{"formula": "C on O's site with added F near the interface of amorphous SiO2 on amorphous InGaZnO4 (model 2)", "case": "z = 1.9 Å into amorphous InGaZnO4, with z = 0 at interface 1", "xc": "TASK", "remark": "one site in one model; shallow levels aren't counted; includes a wider rearrangement of the stack; its depth differs with its charge", "q(E_F = E_VBM), a-InGaZnO4 [e]": 5, "stable charge state with the Fermi level at the conduction band minimum of a-InGaZnO4 [e]": 1}